Calculated properties

Q: What does transition-state theory on r2SCAN+rVV10 give for the reaction Ge-S + NH3 → Ge-NH2 + H-S of one molecule with one Ge-S bond in amorphous GeS2 (at one 2.14 Å bond picked for a low transition state, with the attacked Ge bonded to 3 S, and the leaving S to 2 Ge at an angle of 100° to the bond) (remark: not checked against measurements; a learned potential made the glass; the attacked bond doesn't fully break; no tunnelling or back reaction)?
A: The log10 of the attempt frequency in s⁻¹ at 900 °C, including the zero-point energy factor is 13.5.

Q: What does transition-state theory on r2SCAN+rVV10 give for the reaction B-O + H2 → B-H + H-O of one molecule with one B-O bond in BSG dielectric containing four boron atoms per 15 silicon atoms (represented by Si30B8O72) (for one 1.37 Å B–O bond chosen for a low-energy transition state, attacked B bonded to 3 O, leaving O bonded to 1 B and 1 Si with a bond angle of 124°) (remark: not checked against measurements; the glass is a bond-switching model; no tunnelling or back reaction)?
A: The log10 of the attempt frequency in s⁻¹ at 25 °C, including the zero-point energy factor is 10.9, the log₁₀ k (k in s⁻¹, from the reactant complex, 400 °C) is -3.0, the decadic logarithm of the rate in s⁻¹, normalised per bond, with the dissolved molecules in equilibrium with 1 bar of gas at 400 °C is -7.5, the log10 of the attempt frequency in s⁻¹ at 400 °C, including the zero-point energy factor is 10.9, the log₁₀ k (k in s⁻¹, from the reactant complex, 900 °C) is 2.8 and the decadic logarithm of the rate in s⁻¹, normalised per bond, with the dissolved molecules in equilibrium with 1 bar of gas at 900 °C is -1.5.

Q: What does transition-state theory on r2SCAN+rVV10 give for the reaction Ge-O + NH3 → Ge-NH2 + H-O of one molecule with one Ge-O bond in GeO2 glass (one 1.76 Å bond taken as representative, with Ge–O = 1.76, 1.76, 1.76, 1.77 Å around the attacked Ge and the leaving O bonded to 2 Ge at 126° to the bond) (remark: not checked against measurements; a learned potential made the glass; other bonds change too; the highest of 2 saddles; includes the molecule's move from another atom, where it may react more easily; a higher saddle may lie on the way; no tunnelling or back reaction)?
A: The log10 of the attempt frequency in s⁻¹ at 25 °C, including the zero-point energy factor is 14.7, the log₁₀ k (k in s⁻¹, from the reactant complex, 400 °C) is -0.9, the log10 of the attempt frequency in s⁻¹ at 400 °C, including the zero-point energy factor is 13.5, the log₁₀ k (k in s⁻¹, from the reactant complex, 900 °C) is 4.9 and the log10 of the attempt frequency in s⁻¹ at 900 °C, including the zero-point energy factor is 13.2.

Q: What does transition-state theory on r2SCAN+rVV10 give for the reaction Se-Se + H2 → Se-H + H-Se of one molecule with one Se-Se bond in GeSe2 glass (at a representative 2.35 Å bond whose attacked Se binds 1 Se and 1 Ge and whose leaving Se binds 1 Se and 1 Ge at 94° to the bond) (remark: not checked against measurements; a learned potential made the glass; other bonds change too; no tunnelling or back reaction)?
A: The log10 of the attempt frequency in s⁻¹ at 900 °C, including the zero-point energy factor is 11.2.

Task: estimate the transition-state theory on r2SCAN+rVV10 result for the reaction Si-O + H2 → Si-H + H-O of one molecule with one Si-O bond in Si4O5N2 glass (one 1.69 Å Si-O bond singled out for a low TS, attacked Si center bearing 3 N and 1 O, outgoing O attached to 2 Si with its other bond 94° from the one that breaks) (remark: not checked against measurements; a learned potential made the glass; other bonds change too; no tunnelling or back reaction).
Answer: log10 of the attempt frequency in s⁻¹ at 25 °C, including the zero-point energy factor 10.8, log₁₀ k (k in s⁻¹, from the reactant complex, 400 °C) -1.0, decadic logarithm of the rate in s⁻¹, normalised per bond, with the dissolved molecules in equilibrium with 1 bar of gas at 400 °C -5.6, log10 of the attempt frequency in s⁻¹ at 400 °C, including the zero-point energy factor 11.0, log₁₀ k (k in s⁻¹, from the reactant complex, 900 °C) 4.1 and decadic logarithm of the rate in s⁻¹, normalised per bond, with the dissolved molecules in equilibrium with 1 bar of gas at 900 °C -0.4

Q: What does transition-state theory on r2SCAN+rVV10 give for the reaction In-O + H2 → In-H + H-O of one molecule with one In-O bond in amorphous In2O3 (at one 2.24 Å bond picked as typical, with the attacked In bonded to 6 O, and the leaving O to 4 In at angles of 97°, 99° and 111° to the bond) (remark: not checked against measurements; a learned potential made the glass; reducing the cations instead may be far more favourable; no tunnelling or back reaction)?
A: The log10 of the attempt frequency in s⁻¹ at 25 °C, including the zero-point energy factor is 13.5, the log10 of the attempt frequency in s⁻¹ at 400 °C, including the zero-point energy factor is 13.2 and the log10 of the attempt frequency in s⁻¹ at 900 °C, including the zero-point energy factor is 13.1.

Task: estimate the transition-state theory on r2SCAN+rVV10 result for the reaction B-C + HBr → B-Br + H-C of one molecule with one B-C bond in a-SiBCN (8 at.% H, Si28B24N54C8H10 supercell) (for cleavage of one typical 1.57 Å bond between the attacked B center with 2 N and 1 C ligands and a leaving C shared by 2 B and 2 Si at 108, 113 and 114 degrees to that bond) (remark: not checked against measurements; the glass is a bond-switching model; other bonds change too; no tunnelling or back reaction).
Answer: log10 of the attempt frequency in s⁻¹ at 25 °C, including the zero-point energy factor 14.4, log10 of the attempt frequency in s⁻¹ at 400 °C, including the zero-point energy factor 13.9 and log10 of the attempt frequency in s⁻¹ at 900 °C, including the zero-point energy factor 13.8

Q: What does transition-state theory on r2SCAN+rVV10 give for the reaction Ge-Se + NH3 → Ge-NH2 + H-Se of one molecule with one Ge-Se bond in GeSe glass (a single typical 2.4 Å bond between the attacked Ge (bound to 4 Se) and the leaving Se (bound to 2 Ge, bond angle 98°)) (remark: not checked against measurements; a learned potential made the glass; other bonds change too; includes the molecule's move from another atom, where it may react more easily; a higher saddle may lie on the way; no tunnelling or back reaction)?
A: The log10 of the attempt frequency in s⁻¹ at 25 °C, including the zero-point energy factor is 15.7, the log₁₀ k (k in s⁻¹, from the reactant complex, 400 °C) is 3.6, the log10 of the attempt frequency in s⁻¹ at 400 °C, including the zero-point energy factor is 14.4, the log₁₀ k (k in s⁻¹, from the reactant complex, 900 °C) is 7.8 and the log10 of the attempt frequency in s⁻¹ at 900 °C, including the zero-point energy factor is 14.0.